Nb3VGa2C2 [P3m1] by DFT-PBEsol -> electron-phonon resistivity at 300 K 24 μΩ·cm